First-principles data

Compound	Case	Theory	Remark	Result
H* on Rh(211) at an acac* precoverage of 1.7 nm⁻²	1.78 nm² cell, acac: acetylacetonate	r²SCAN+rVV10//rev-vdW-DF2	the same calculation in rev-vdW-DF2 missed its lab check on clean surfaces; the slab's lower magnetic state isn't used; the clean surface's cell may differ in width	coverage-induced change in adsorption energy from the clean surface (positive if weaker) -0.01 eV
adsorbate-free Cu (111) facet	C atom (bonded to O and Co) of intact adsorbed Co(CO)3(NO), coverage 1.14 per nm²	r²SCAN+rVV10	-	internuclear distance of the carbon-oxygen bond 1.14 Å; internuclear distance of the carbon-cobalt bond 1.77 Å; z coordinate relative to the highest non-hydrogen atom of the slab without adsorbate 3.5 Å